DFT results

dissociative attachment process e + MoClBr₂ → Cl⁻ + MoBr₂ in the gas phase by PBE0-D3(BJ)//ωB97X-D3(BJ) (remark: not checked against measurements) -> 0 K thermochemical threshold energy 0.40 eV
gas-phase dissociative ionization e⁻ + V(O)Me2 → V(O)Me + CH3⁺ + 2 e⁻ by r2SCAN-D4//ωB97X-D3(BJ) (remark: not checked against measurements) -> 0 K thermochemical threshold energy 12.73 eV
gas-phase dissociative ionization e⁻ + Si(OMe)3(StBu) → Si(OMe)3 + StBu⁺ (rearranged) + 2 e⁻ by r2SCAN-D4//ωB97X-D3(BJ) (remark: not checked against measurements) -> 0 K thermochemical threshold energy 10.09 eV
reaction AlO(OH)(g) + e⁻ → Al(OH)⁺(g) + O⁻(g) + e⁻ by PBE0-D3(BJ)//ωB97X-D3(BJ) (remark: not checked against measurements) -> 0 K thermochemical threshold energy 11.69 eV
the gas-phase dissociative electron attachment e⁻ + SiF3(OCH2CF3) → SiF2(OCH2CF3) + F⁻ by PBE0-D3(BJ)//ωB97X-D3(BJ) (remark: not checked against measurements) -> 0 K thermochemical threshold energy 3.50 eV
e + SrCl₂ → Cl + SrCl+ + 2e (dissociative ionization, gas phase) by ωB97M-V//ωB97X-D3(BJ) (remark: not checked against measurements) -> 0 K thermochemical threshold energy 10.45 eV
dissociative electron ionisation of isolated Ca(O₂CH) (products: Ca⁺, O₂CH, 2 e⁻) by r2SCAN-D4//ωB97X-D3(BJ) (remark: not checked against measurements) -> 0 K thermochemical threshold energy 10.64 eV
dissociative ionization of gaseous GeOBr₂ by electron impact to give rearranged GeOBr⁺, neutral Br and 2 outgoing electrons by r2SCAN-D4//ωB97X-D3(BJ) (remark: not checked against measurements) -> 0 K thermochemical threshold energy 11.89 eV
dissociative attachment process e + HCS → H⁻ + CS in the gas phase by PBE0-D3(BJ)//ωB97X-D3(BJ) (remark: not checked against measurements) -> 0 K thermochemical threshold energy 1.79 eV
gas-phase dissociative ionization e⁻ + GaMeI2 → GaMeI + I⁺ + 2 e⁻ by PBE0-D3(BJ)//ωB97X-D3(BJ) (remark: not checked against measurements) -> 0 K thermochemical threshold energy 13.45 eV
the gas-phase dissociative electron attachment e⁻ + Mo(O)H → MoH⁻ + O by r2SCAN-D4//ωB97X-D3(BJ) (remark: not checked against measurements; a ground state's spin is unsure) -> 0 K thermochemical threshold energy 5.56 eV
gas-phase dissociative electron attachment e⁻ + GeMe(vinyl) → Ge(vinyl) + CH3⁻ by r2SCAN-D4//ωB97X-D3(BJ) (remark: not checked against measurements) -> 0 K thermochemical threshold energy 2.68 eV
dissociative attachment process e + CClBr₂I → Br⁻ + CClBrI in the gas phase by B2GP-PLYP-D3(BJ)//ωB97X-D3(BJ) (remark: not checked against measurements) -> 0 K thermochemical threshold energy -1.02 eV
gas-phase dissociative electron attachment e⁻ + InMe(Me-amd) → InMe + Me-amd⁻, Me-amd: N,N'-dimethylacetamidinato by r2SCAN-D4//ωB97X-D3(BJ) (remark: not checked against measurements) -> 0 K thermochemical threshold energy 0.40 eV
the gas-phase dissociative electron attachment e⁻ + TeO2F2 → TeOF2 + O⁻ by CCSD(T)//ωB97X-D3(BJ) (remark: not checked against measurements) -> 0 K thermochemical threshold energy 0.61 eV
the gas-phase ion-pair formation e⁻ + Ir(CO)(PF3) → Ir(CO)⁺ + PF3⁻ + e⁻ by B2GP-PLYP-D3(BJ)//ωB97X-D3(BJ) (remark: not checked against measurements) -> 0 K thermochemical threshold energy 11.03 eV